Calculations on La2C2N4O (No. 15) with r2SCAN+rVV10 (remark: doubtful: it includes the strain energy of another functional's geometry) yield a formation energy of -1.6 eV atom⁻¹.
Calculations on Sc5Co4Sn (P4/mmm) with PET-OMat-S (machine-learned potential) yield a formation energy of -0.4 eV atom⁻¹.
Calculations on BaMgAgGa2 (No. 22) with r²SCAN yield a formation energy of -0.3 eV atom⁻¹.
With PBEsol, we obtain for Na4GaI5 (No. 12) a formation energy of -1.2 eV atom⁻¹.